Simulation summary

crystal & system & theory & remark & mean length of the stretching bonds [Å] & Cartesian force constant between the bond's two atoms (along the bond) [eV/Å²] & share of the named motion in the band [%] \\
\hline
α-cristobalite SiO2(101) with 4.9 single silanols per nm² & band of the Hf-N stretch of N bonded to two C and Hf (mixed with the rock of CH3 bonded to C; the highest in wavenumber of 3 such; one mode per cell) at the reacting site after the step O-H* + Hf(NEtMe)4 → O-Hf(NEtMe)3* + HNEtMe, 1.6 nm² cell & r2SCAN+rVV10 & the product may have lower forms & 2.028 & 17.6 & 31 \\